crystal  symmetry  theory  result
LiCu3  Pm-3m  PBEsol  density of states N(E) averaged over approximately EF ± 0.4 eV 0.286 states/eV per atom; VRH shear modulus G 43.81 GPa; aggregate Young's modulus Y (VRH) 115.9 GPa; Γ-point frequency of the computational cell's topmost phonon branch 436.0 cm-1; mixing energy relative to Li and Cu in the Fm-3m structure -9.211 meV per atom; Poisson's ratio νH in the Hill approximation 0.323
W  -  rev-vdW-DF2  density of states N(E) averaged over approximately EF ± 0.4 eV 0.498 states/eV per atom